DFT results

We ran r²SCAN+rVV10 on KBiSe2 (space group C2/c) and found that its ΔE_f is -0.9 eV/atom. We ran DFT-r2SCAN on WSi2N4 (space group P6_3/mmc, hexagonal) and found that its ΔE_f is -1.1 eV/atom. When Ti2MnFe (space group Fm-3m, cubic) (spin polarization neglected) is calculated with DFT-r2SCAN, the ΔE_f is -0.1 eV/atom. We ran DFT-r2SCAN on Si39C41 (space group I-4, tetragonal) and found that its ΔE_f is -0.3 eV/atom. We ran DFT-r2SCAN on Sc18Hf4Zn41 (space group P1, triclinic) and found that its ΔE_f is -0.4 eV/atom. We ran r²SCAN+rVV10 on Nd5Zn4I (space group P4/mmm, tetragonal) and found that its ΔE_f is -0.5 eV/atom. We ran r²SCAN+rVV10 on NaCa2ScSb2N6 (space group C2/m, monoclinic) and found that its ΔE_f is -0.8 eV/atom. When Cs2Rh2PtGe3 (space group Cmcm, orthorhombic) is calculated with DFT-PBEsol, the ΔE_f is -0.4 eV/atom. When HgMnTe3O12 (space group P2_1/c, monoclinic) is calculated with r²SCAN+U, the ΔE_f is -1.1 eV/atom. We ran r²SCAN+U on Bi4FeAl3O12 (space group R3c) and found that its ΔE_f is -2.1 eV/atom. When Tl3Ga5O12 (space group Ia-3d) is calculated with DFT-r2SCAN, the ΔE_f is -1.6 eV/atom. When HgZn6BeTe8 (space group P-42m, tetragonal) is calculated with DFT-r2SCAN, the ΔE_f is -0.5 eV/atom. When Ti3PbC2 (space group P63/mmc) is calculated with DFT-r2SCAN, the ΔE_f is -0.8 eV/atom. We ran DFT-r2SCAN on niobium tin carbide (space group R-3m, rhombohedral) and found that its ΔE_f is -0.4 eV/atom. We ran r²SCAN+rVV10 on ThHf2S6 (space group P-31m, trigonal) and found that its ΔE_f is -1.9 eV/atom. When LiMg14InS16 (space group I4/mmm, tetragonal) is calculated with DFT-HSE06, the ΔE_f is -1.5 eV/atom.